{"compound": "amorphous SiO₂ (OH/Si = 1/6, modeled as Si₃₆O₇₅H₆)", "system": "reaction Si-OH + H2S → Si-SH + H2O of one molecule with one Si-OH bond, at one 1.62 Å bond picked as typical, with the attacked Si bonded to 4 O, and the leaving O to 1 H and 1 Si at an angle of 114° to the bond, with the molecule beside it, before it reacts", "method": "r²SCAN+rVV10", "remark": "the glass is a bond-switching model", "Si–O distance for the scissile bond (attacked to departing atom) [angstrom]": 1.63, "Si–S_mol distance at the attacked Si [angstrom]": 4.01, "interatomic distance between the reacting molecule's S and the migrating H [angstrom]": 1.34, "O···H distance (leaving atom to transferred atom) [angstrom]": 3.85}
{"compound": "Si₄₂C₁₀O₆₄ model of amorphous silicon oxycarbide containing 9 at.% carbon and no hydrogen", "system": "reaction Si-O + HBr → Si-Br + H-O of one molecule with one Si-O bond, initial state with the molecule adjacent, one site selected for a low TS, site geometry: d(Si–O) = 1.68 Å, ∠Si–O–Si = 125°, neighbors: 3 O + 1 C (attacked Si), 2 Si (leaving O)", "method": "r²SCAN+rVV10", "remark": "the glass is a bond-switching model", "Si–O distance for the scissile bond (attacked to departing atom) [angstrom]": 1.68, "Si–Br_mol distance at the attacked Si [angstrom]": 4.96, "interatomic distance between the reacting molecule's Br and the migrating H [angstrom]": 1.43, "O···H distance (leaving atom to transferred atom) [angstrom]": 3.77}
{"compound": "a-Al₂SiO₅", "system": "reaction Si-O + H2 → Si-H + H-O of one molecule with one Si-O bond, product, representative 1.62 Å bond, attacked Si with 5 O neighbours, leaving O with 1 Si + 2 Al neighbours at 93° and 132° to the bond", "method": "r²SCAN+rVV10", "remark": "a learned potential made the glass; other bonds change too; the attacked bond doesn't fully break", "Si–O distance for the scissile bond (attacked to departing atom) [angstrom]": 1.75, "d(Si–H) between the attacked atom and the attacking atom from the molecule [angstrom]": 1.55, "d(H_attacking–H_transferred) [angstrom]": 3.21, "O···H distance (leaving atom to transferred atom) [angstrom]": 0.98}
{"compound": "a-MgSiO₃", "system": "reaction Si-O + HCl → Si-Cl + H-O of one molecule with one Si-O bond, product, representative 1.6 Å bond, attacked Si with 4 O neighbours, leaving O with 1 Si + 2 Mg neighbours at 103° and 137° to the bond", "method": "r²SCAN+rVV10", "remark": "a learned potential made the glass; other bonds change too; the molecule splits at another bond first", "Si–O distance for the scissile bond (attacked to departing atom) [angstrom]": 4.44, "Si–Cl_mol distance at the attacked Si [angstrom]": 2.06, "interatomic distance between the reacting molecule's Cl and the migrating H [angstrom]": 6.00, "O···H distance (leaving atom to transferred atom) [angstrom]": 0.97}
{"compound": "amorphous SiOCN with 11% H (modelled as Si40O40N18C10H14)", "system": "reaction Si-O + H2S → Si-SH + H-O of one molecule with one Si-O bond, at one 1.68 Å bond picked for a low product, with the attacked Si bonded to 2 O, 1 N and 1 C, and the leaving O to 2 Si at an angle of 153° to the bond, with the molecule beside it, before it reacts", "method": "r²SCAN+rVV10", "remark": "the glass is a bond-switching model", "Si–O distance for the scissile bond (attacked to departing atom) [angstrom]": 1.68, "Si–S_mol distance at the attacked Si [angstrom]": 4.70, "interatomic distance between the reacting molecule's S and the migrating H [angstrom]": 1.34, "O···H distance (leaving atom to transferred atom) [angstrom]": 2.90}
{"compound": "a-HfSiO₄", "system": "reaction Si-O + HBr → Si-Br + H-O of one molecule with one Si-O bond, one 1.61 Å Si–O bond chosen for a low transition state, attacked Si bonded to 4 O, leaving O bonded to 1 Si and 1 Hf at 109° to the bond, in the product", "method": "r²SCAN+rVV10", "remark": "a learned potential made the glass; other bonds change too; the attacked bond doesn't fully break", "Si–O distance for the scissile bond (attacked to departing atom) [angstrom]": 1.79, "Si–Br_mol distance at the attacked Si [angstrom]": 2.33, "interatomic distance between the reacting molecule's Br and the migrating H [angstrom]": 3.20, "O···H distance (leaving atom to transferred atom) [angstrom]": 0.98}